The (02-27) surface of Ba3Sc4O9 (space group R-3) (ending in Ba (out of Ba3Sc4O7) over O, Ba2Sc4O7 (out of Ba3Sc4O7) and O) was studied in r2SCAN meta-GGA, where its perpendicular relaxation of the outermost barium atoms away from the slab's central plane equals -0.19 Å.

The (1 1 0) surface of Bi<sub>4</sub>Si<sub>3</sub>O<sub>12</sub> (bismuth orthosilicate) (space group I-43d) (a half-occupied layer of O termination above a half-occupied layer of Bi, a half-occupied layer of O, Si, 2 O, Bi, O, O, Si, O, O, Bi, 2 O, Si and 2 O) was studied in r2SCAN meta-GGA, where its perpendicular relaxation of the outermost oxygen atoms away from the slab's central plane equals -0.29 Å.